First-principles data

At the hybrid DFT (HSE06) level, AlMnNiRu (space group F-43m) shows a net magnetic moment of 1.13 μB per atom. According to SevenNet-l3i5 (machine-learned potential), CNTa4 (space group I-4m2) has a volume of 13.9 Å³ per atom. At the DFT (r2SCAN) level, LaNbO4 (lanthanum niobate) (space group I41/a) ([001] axis strained uniaxially by +3%) shows a mean transverse strain of -0.678 %. At the DFT (r2SCAN) level, Br4CdH4Hg3 (space group P1) (remark: doubtful: the cell and its end members may not have kept one structure) shows an energy of mixing from HgHBr and CdHBr in the P1 structure of -21.31 meV/atom. At the DFT-PBEsol level, CuO4VZn (space group Cmcm) shows a bulk modulus of 143 GPa. At the DFT (r2SCAN) level, AlIn3Sb4 (space group R3m) shows a formation energy of -0.24 eV per atom. According to hybrid DFT (HSE06), Ag2Cu (space group P63/mmc) (with the lattice vectors of Pt2Cu) has a calculated band gap of 0.00 eV. According to PBEsol+D3, AgAuCu2Sn2 (space group I4mm) (remark: doubtful: it includes the strain energy of another functional's geometry) has a formation energy of -0.06 eV per atom. At the DFT (LDA) level, Cu2MgSi2Y (space group P-3m1) shows a volume of 15.6 Å³ per atom. According to DFT (r2SCAN), Ir2Sn2Zn (space group P-3m1) has a density of 12.62 g/cm³, a mean distance to the nearest neighbour of 2.682 Å, a lattice constant a of 4.360 Å, a lattice constant c of 5.492 Å and a mean distance from the Zn site to its 6 nearest neighbours of 2.679 Å. According to vdW-DF3-opt2, Au5Pt3 (space group P4/mmm) has a volume of 16.6 Å³ per atom. At the DFT (r2SCAN) level, As4GaIn6P3 (space group R3m) shows a formation energy of -0.38 eV per atom.